{"formula": "Ca2Si2S3Te3", "sg": "C2/m", "xc": "rev-vdW-DF2", "heat of formation [eV per atom]": -0.83}
{"formula": "SnGe₆C", "sg": "No. 6", "xc": "MACE-MPA-0 (machine-learned potential)", "heat of formation [eV per atom]": 0.32}